1. Hf-Co-Au-Sn compound Hf2CoAuSn2 in R3m, (11-20) surface plane, 8.8 Å film: MACE-MPA-0 (machine-learned potential) E_surf 1.46 J/m2
2. (110)-oriented L10 CoNi surface in P4/mmm, 5.1 Å film: GGA-PBEsol E_surf 2.83 J/m2
3. W-Mo compound W2Mo in I4/mmm, (001) surface plane, 14.2 Å film: PW91 (remark: doubtful: it includes the strain energy of another functional's geometry) E_surf 3.96 J/m2
4. (100)-oriented Pb5S4Se surface in C2/m, 18.5 Å film: LDA (remark: doubtful: it includes the strain energy of another functional's geometry) E_surf 0.54 J/m2
5. (010)-oriented Al4As3Sb surface in Cm, 8.3 Å film: GGA-PBE E_surf 0.61 J/m2
6. (100)-oriented Hg5Se2Te3 surface in Imm2, 4.6 Å film: GGA-PBE E_surf 0.08 J/m2
7. hafnon (HfSiO4), (110) surface plane, 11.7 Å film: SevenNet-0+D3(BJ) (machine-learned potential) E_surf 1.57 J/m2
8. (001)-oriented ZrSi2-type HfSi2 surface, 7.3 Å film: GGA-PBEsol E_surf 1.74 J/m2